DFT results

Compound	Symmetry	Case	Functional	Result
AgAu	R-3m	-	EAM (force field)	volume 16.8 Å³ per atom
Fe4KRbSe4	P4/mmm	m/n superlattice, m = 1, n = 1	r2SCAN meta-GGA	density of states within about 0.4 eV of the Fermi level 0.608 states/eV per atom; spin polarisation near the Fermi level -43.74 %; largest spin moment on one atom 3.087 μB